vdW-DF3-opt2 gives Zr2InN [P63/mmc] (biaxially strained by +2% in the (11-20) plane) a calculated band gap E_g of 0.00 eV.

PBEsol0 gives BeSe [P42/mnm] (-2% [001] uniaxial strain) a calculated band gap E_g of 4.24 eV. In experiments on unstrained BeSe (adamantine, F-43m), the band gap is 4.3 eV (300 K).

LDA+U gives NaHg2AlS4 [I-42m] a calculated band gap E_g of 0.80 eV.

r2SCAN+SOC predicts that LiScAlBiO6 [R3] (-1.5% [1-100] uniaxial strain) has a calculated band gap E_g of 1.81 eV.